Calculated properties

Fe5Ni4Si3 in Imm2, Imm2 order with 50% unlike pairs | HSE06 (remark: doubtful: it includes the strain energy of another functional's geometry) | energy relative to the Imm2 order with 67% unlike pairs: 122.4 meV/atom
BiInSb2Te6 in C2, C2 order with 54% unlike pairs | LDA (remark: doubtful: it includes the strain energy of another functional's geometry) | energy relative to the Imm2 order with 67% unlike pairs: -1.350 meV/atom